Simulation summary

r²SCAN predicts that an O atom (bonded to 1 Ga and 2 Zn at 1.81 to 1.90 Å) in amorphous In-Ga-Zn oxide (In:Ga:Zn = 3:1:2) (defect-free, quenched sample 7) (remark: such values missed their lab check; a learned potential made the glass) has a ¹⁷O quadrupolar coupling constant C_Q of 5.25 MHz and an electric-field-gradient (EFG) asymmetry η of 0.46.
HSE06 on r²SCAN geometries gives an O atom (bonded to 1 In and 2 Ga; 2.55 Å from the defect) at an O vacancy holding two H (charge +2; as one H on metal and a hydroxyl; the missing O was bonded to 1 In and 3 Ga; nearest metals Ga at 1.9 Å, Ga at 2.2 Å, Ga at 2.3 Å, In at 2.5 Å and Ga at 3.6 Å) in amorphous In-Ga oxide (In:Ga = 1:5) (remark: such values missed their lab check; a learned potential made the glass) a ¹⁷O quadrupolar coupling constant C_Q of 5.54 MHz.